First-principles data

With RS-DDH, we obtain for AgI6Na2Y (No. 146) a computed largest energy gap near the Fermi level of 5.000 eV and a computed gap between the highest occupied and lowest unoccupied levels of 5.000 eV.
With optB88-vdW, we obtain for Mg5Zn3O8 (R-3m) a computed largest energy gap near the Fermi level of 2.233 eV and a computed gap between the highest occupied and lowest unoccupied levels of 2.233 eV.